DFT results

With PBEsol+DMFT, we obtain for the Ni_Cd defect in cinnabar-type cadmium(II) telluride (8.33% Ni substitution) a largest local d moment surviving at long times in the paramagnet of 0.923 Bohr magnetons and a largest instantaneous d-shell magnetic moment of 1.075 Bohr magnetons.
With r²SCAN, we obtain for Ta5WPt2 [#115] a density of states within about 0.4 eV of the Fermi energy of 0.911 states/eV per atom and an enthalpy of mixing ΔH_mix from the Pm-3n end members W3Pt and Ta3Pt of -5.646 meV per atom.